Calculated properties

the reaction Cu(P(CH3)3)(acac)* → Cu(P(CH3)3)* + acac* on Al-terminated θ-CuAl2(001) precovered with 1.6 acac per nm², 1.83 nm² cell, acac: acetylacetonate; harmonic transition-state theory on RPBE//rev-vdW-DF2 (remark: the layer rearranges into a higher form than its reference, and a lower one may exist; any barrier to entering the layer is left out; only an estimate, as no saddle converged; may be too fast, as any rise to the separated fragments isn't counted); log10 of the reaction probability per collision from the gas (300 °C, if the layer doesn't block it): -3.2
Ru (P63/mmc), Cu-Cu pair (Cu on Ru's site), 96-site supercell, 2.69 Å apart, on lattice sites 2.71 Å apart, sharing 4 host neighbours; DFT-r2SCAN (remark: this method missed its lab check on indium's pairs in Cu and Ag); binding energy (positive if they attract): 0.199 eV
(111)-oriented SrF<sub>2</sub> surface, reaction Sr* + 2 F* + 2 PMe3(g) → Sr vacancy + SrF2(PMe3)2(g) at a top Sr atom (originally bonded to 7 F), 1.29 nm² surface cell; r2SCAN+rVV10 (remark: not checked against measurements); overall reaction energy per atom removed: 5.27 eV
Si on the Al site at the coincidence interface between IrAl(110) and Ta-terminated TaN(0001) in the WC structure, one solute atom per 1.14 nm², with TaN strained -0.4% and -4.2% to fit a 9:16 surface-cell match at 5.9° rotation; RPBE (remark: the same calculation in r2SCAN missed its lab check; an idealized interface, with no sites tried inside the TaN; the conductor would break within itself first); Rice-Wang change in the work of separation per solute atom (negative if embrittling) (solute on the IrAl fracture surface): -0.21 eV
amorphous In-Zn oxide (In:Zn = 1:5), O atom (bonded to 1 In and 2 Zn at 1.97 to 2.08 Å), defect-free, quenched sample 6; r2SCAN with semicore states (remark: such values missed their lab check; a learned potential made the glass); quadrupole coupling C_Q of ¹⁷O: 3.01 MHz
bare Au(111), Si atom (in C3H9Si; bonded to 3 C, and to Au of the surface) of the adsorbed product of the step SiMe3(NMe2) → SiMe3* + NMe2*, coverage 0.86 per nm²; PBEsol ΔSCF on r2SCAN+rVV10 geometries (remark: its lab check passed, but had no case like this; the real surface's full reconstruction is left out; the product may have lower forms); core-level Si 2p3/2 binding energy (from the Fermi level, calibrated to one measured line): 99.45 eV
Si–N bond scission by aqueous HF/H<sub>3</sub>PO<sub>4</sub> in the SiN_x model cluster Si(OH)F<sub>2</sub>-NHSiH<sub>3</sub>, 1 M pre-complexed etchant, +3 explicit H2O, associative route, alternative to the lowest route found; LC-ωPBE-D3(BJ)/SMD//B3LYP-D4 (remark: this method missed its lab check; rough, as a constrained structure stands in for a saddle; ωB97M-V's Si-N barriers are far below those from measured etch rates); Gibbs energy barrier at 25 °C (largest rise from the reactants or any minimum reached first): 49.6 kJ/mol
reaction of gaseous SiH<sub>2</sub>I<sub>2</sub> with Si(CH<sub>3</sub>)<sub>3</sub>(N(CH<sub>3</sub>)<sub>2</sub>) to give SiHI<sub>2</sub>N(CH<sub>3</sub>)<sub>2</sub> and SiH(CH<sub>3</sub>)<sub>3</sub>; transition-state theory with Eckart tunneling on ωB97M-V//ωB97X-D3(BJ) (remark: not checked against measurements); log10 of the reaction probability per collision (100 °C, high-pressure limit): -20.7; log10 of the reaction probability per collision (200 °C, high-pressure limit): -17.9; log10 of the reaction probability per collision (300 °C, high-pressure limit): -16.1; log10 of the reaction probability per collision (400 °C, high-pressure limit): -14.8
[Mn(NO<sub>3</sub>)<sub>2</sub>(H<sub>2</sub>O)<sub>4</sub>](aq), pentagonal bipyramidal, sextet, ligand bound by 3 O; ligand, in any protonation state: nitrate; B3LYP-D4/C-PCM with no outer waters; shortest bond length from Mn to the ligand's O: 2.319 Å; longest bond length from Mn to the ligand's O: 2.413 Å; shortest bond length from Mn to water: 2.195 Å; longest bond length from Mn to water: 2.258 Å
bare Ag(111) substrate, ordered monolayer of the carboxylic acid C7H5F9O2 (R-COOH → RCOO* + ½ H2, R = 1H,1H,2H,2H-perfluorohexyl), 2.32 molecules/nm², 1 per cell; optB88-vdW on rev-vdW-DF2 geometries (remark: not checked against measurements); reaction energy per molecule (from the uncoated surface and the gas, negative if favourable): -1.02 eV
amorphous In-Zn-O with In:Zn = 1:3, hydroxyl's H at interstitial H (charge -1; with two electrons trapped on metals); HSE06 on r2SCAN geometries (remark: such values missed their lab check, which had only other elements; a learned potential made the glass; most sites may ionize in a larger cell; most sites include a lasting rearrangement of the glass; most sites are probably less stable than at charge +1); size of the quadrupole coupling C_Q of ²H (mean over 29 sites): 0.232 MHz; size of the quadrupole coupling C_Q of ²H (lowest of 29 sites): 0.091 MHz; size of the quadrupole coupling C_Q of ²H (highest of 29 sites): 0.303 MHz; scatter (1σ) of the size of the quadrupole coupling C_Q of ²H (over 29 sites): 0.054 MHz; size of the quadrupole coupling C_Q of ²H (mean over the 3 sites where its O is bonded to 2 In and 1 Zn): 0.206 MHz; size of the quadrupole coupling C_Q of ²H (mean over the 14 sites where its O is bonded to 1 In and 2 Zn): 0.225 MHz
4H-SiC(0001) with an overlayer of Al<sub>2</sub>O<sub>3</sub>, added F atom (bonded to 1 C at 1.48 Å and 1 Al at 2.15 Å with an angle of 112°; 0.4 Å into the amorphous Al2O3 from the interface at the C face (000-1) of 4H-SiC) at a C dangling bond (backed by three Si) with added F (charge 0; 0.4 Å into the 4H-SiC from the interface at the C face (000-1) of 4H-SiC) in a stack; DFT-HSE06 (remark: one small model of the interface; includes a wider rearrangement of the stack); intrinsic-atomic-orbital (IAO) charge of F (ground state): -0.28 e